According to TASK, C₄H₁₀Se (space group P1) has a CBM effective mass of 1.43 mₑ.
According to HSE, Bi1 Cs3 Cu1 Rb2 Sb1 (space group R3m) has a CBM effective mass of 0.18 mₑ.
At the optB88-vdW level, Ba2 Bi1 Nb1 O6 (space group R3) shows a CBM effective mass of 2.00 mₑ.
At the LDA level, BaCa3O12 (space group C2) shows a CBM effective mass of 2.57 mₑ.
At the rev-vdW-DF2 level, SnSeS (space group P-3m1) shows a CBM effective mass of 0.33 mₑ.
According to optB86b-vdW, O4 Sn1 W1 (space group P2₁3) has a CBM effective mass of 4.17 mₑ.
At the rVV10 level, C₆H₈O₄ (space group P1) (+1.2% biaxial strain parallel to (010)) (remark: doubtful) shows a CBM effective mass of 2.73 mₑ.
At the OFR2 level, Mg1 Sr4 Te5 (space group I4/mmm) shows a CBM effective mass of 0.39 mₑ.
At the rev-vdW-DF2 level, Cl2 Ge1 La2 (space group R3̄m) (+1.6% biaxial strain parallel to (0001)) shows a CBM effective mass of 0.40 mₑ.
At the HSEsol level, Be1 Ca1 H1 Sb1 (space group P3m1) shows a CBM effective mass of 0.43 mₑ.
According to HSE06+D3(BJ), C10H10Br2CdN6O2 (space group P-1) (remark: doubtful) has a CBM effective mass of 4.62 mₑ.
At the r²SCAN level, Ag1 Hg1 I1 S1 (space group Pmma) shows a CBM effective mass of 0.27 mₑ.
According to HSE, Al1 Ir1 Li1 V1 (space group F4̄3m) has a CBM effective mass of 0.58 mₑ.
At the r²SCAN level, Cd6 S1 Se1 Te8 Zn4 (space group P1) (-0.5% biaxial strain parallel to (001)) shows a CBM effective mass of 0.10 mₑ.
At the HSE level, Ga4 In3 N7 (space group R3m) shows a CBM effective mass of 0.24 mₑ.
According to WC, B1 aluminum nitride (-3% [110] uniaxial strain) (remark: doubtful) has a CBM effective mass of 0.37 mₑ.
At the r2SCAN+D4 level, Cd1 Li4 N2 (space group C2/m) (+2.4% biaxial strain parallel to (0001), zero out-of-plane strain) (remark: doubtful) shows a CBM effective mass of 0.62 mₑ.
At the LDA level, C₆H₁₈Cr₂N₁₂ (space group R3̄) (under an applied pressure of 4 GPa) (remark: doubtful) shows a CBM effective mass of 3.77 mₑ.
At the r2SCAN+D3(BJ) level, P8 Se11 Te1 (space group P1) shows a CBM effective mass of 1.03 mₑ.
According to HSE, C1 Cu1 N1 O1 (space group Cm) has a CBM effective mass of 1.38 mₑ.
At the r²SCAN level, K2ZnCl2Br2 (space group I4/mmm) (on the lattice of K2CdCl2Br2) shows a CBM effective mass of 0.50 mₑ.
At the GGA-PBEsol level, Au1 Na3 Te2 (space group I4₁32) (in the unit cell of Ag₃AuTe₂) shows a CBM effective mass of 0.43 mₑ.
At the r²SCAN level, Ge1 O2 Se2 Sr2 (space group C2/m) (remark: doubtful) shows a CBM effective mass of 1.27 mₑ.
At the HSE level, Ba4 Na1 O12 Ta3 (space group Im3̄m) (+1.5% shear deformation between [110] and [001]) shows a CBM effective mass of 0.77 mₑ.
At the r²SCAN level, Li2 Mg1 Se4 Sn1 (space group I4̄) shows a CBM effective mass of 0.35 mₑ.
At the LDA level, FeC4O4 (space group Ibam) (on the lattice of RuC4O4) (remark: doubtful) shows a CBM effective mass of 6.15 mₑ.
At the HSE level, BaCrO4 (space group I41/a) shows a CBM effective mass of 3.34 mₑ.
According to r2SCAN+D3(BJ), AgC4N3 (space group Ima2) (remark: doubtful) has a CBM effective mass of 3.51 mₑ.
According to r²SCAN, Al1 Nb1 O6 Pb2 (space group Fm3̄m) (remark: doubtful) has a CBM effective mass of 0.67 mₑ.
According to LDA, Se (selenium) (space group C222₁) (-3% [010] uniaxial strain) (remark: doubtful: it relaxed to a cell whose proportions differ from the given one's by over 8%) has a CBM effective mass of 0.91 mₑ.
According to r²SCAN, N2 O1 Ta1 Y1 (space group Ima2) has a CBM effective mass of 0.52 mₑ.
According to LDA, C₁₄H₁₂N₂S₄ (space group P1̄) (remark: doubtful) has a CBM effective mass of 2.30 mₑ.